LAK on r²SCAN geometries gives a Zn atom (neighbours O at 1.86, 1.88 and 1.91 Å; nearest metal Ga at 3.10 Å; 2.3 Å from the defect) at an O vacancy (charge +1; the missing O was bonded to 2 Ga and 1 Zn; nearest metals Ga at 1.7 Å, Zn at 2.3 Å, Ga at 3.1 Å, Ga at 3.3 Å and Ga at 3.4 Å) in amorphous Ga-Zn oxide (Ga:Zn = 2:1) (remark: not checked against measurements; a learned potential made the glass; it may ionize in a larger cell; the isotropic part lacks core polarization; this form is never the stable one in HSE06) an isotropic value of the ⁶⁷Zn hyperfine A tensor of 6.6 MHz, a smallest-magnitude principal value of the ⁶⁷Zn hyperfine tensor of 4.3 MHz, a ⁶⁷Zn HFC tensor principal value of intermediate magnitude of 5.6 MHz and a ⁶⁷Zn hyperfine principal value (largest in magnitude) of 10.1 MHz. HSE06 on r²SCAN geometries predicts that a Zn atom (neighbours O at 2.05, 2.06, 2.07, 2.08 and 2.17 Å; nearest metal Ga at 2.82 Å; 3.05 Å from the defect) at an O vacancy with one H 3.6 Å away (charge 0; as H on metal; the missing O was bonded to 1 In, 2 Ga and 1 Zn; the metals nearest to the vacant site are Ga at 1.8 Å, Zn at 2.7 Å, Ga at 3.0 Å, Ga at 3.4 Å and Ga at 3.7 Å) in low-density a-InGaZnO4 (ρ = 4.75 g/cm³) (remark: not checked against measurements; a learned potential made the glass; the isotropic part lacks core polarization; this form is never the stable one in HSE06) has an isotropic value of the ⁶⁷Zn hyperfine A tensor of 7.9 MHz, a smallest-magnitude principal value of the ⁶⁷Zn hyperfine tensor of 7.3 MHz, a ⁶⁷Zn HFC tensor principal value of intermediate magnitude of 7.6 MHz and a ⁶⁷Zn hyperfine principal value (largest in magnitude) of 8.7 MHz. DFT-r2SCAN predicts that a Zn atom (neighbours O at 1.96, 2.01, 2.16 and 2.20 Å; H at 1.73 Å; nearest metal Ga at 3.09 Å; 1.73 Å from the defect) at an O vacancy with one H 2.3 Å away (charge 0; as H on metal; the missing O was bonded to 1 Ga and 2 Zn; the metals nearest to the vacant site are Ga at 1.7 Å, Zn at 1.8 Å, Zn at 2.2 Å, Zn at 2.6 Å and Ga at 3.2 Å) in amorphous mixed oxide of indium, gallium and zinc in the atomic proportions 1:3:6 (remark: not checked against measurements; a learned potential made the glass; the isotropic part lacks core polarization; this form is never the stable one in HSE06) has an isotropic value of the ⁶⁷Zn hyperfine A tensor of 38.7 MHz, a smallest-magnitude principal value of the ⁶⁷Zn hyperfine tensor of 33.4 MHz, a ⁶⁷Zn HFC tensor principal value of intermediate magnitude of 35.2 MHz and a ⁶⁷Zn hyperfine principal value (largest in magnitude) of 47.5 MHz. HSE06 on r²SCAN geometries predicts that a Zn atom (neighbours O at 1.94, 1.96 and 2.01 Å; H at 1.78 Å; nearest metal In at 2.86 Å; 1.78 Å from the defect) at an O vacancy with one H 3.4 Å away (charge 0; as H on metal; the missing O was bonded to 1 In, 2 Ga and 1 Zn; the metals nearest to the vacant site are In at 1.8 Å, Zn at 2.0 Å, Ga at 2.5 Å, Ga at 3.2 Å and Ga at 3.3 Å) in amorphous mixed oxide of indium, gallium and zinc in the atomic proportions 1:2:1 (remark: not checked against measurements; a learned potential made the glass; the isotropic part lacks core polarization; this form is never the stable one in HSE06) has an isotropic value of the ⁶⁷Zn hyperfine A tensor of 26.6 MHz, a smallest-magnitude principal value of the ⁶⁷Zn hyperfine tensor of 18.9 MHz, a ⁶⁷Zn HFC tensor principal value of intermediate magnitude of 20.3 MHz and a ⁶⁷Zn hyperfine principal value (largest in magnitude) of 40.7 MHz.